## H4Hg2N2BrCl [Pmm2], +1.2% biaxial strain in the (001) plane
LAK results
mean electron mass: 0.49 electron masses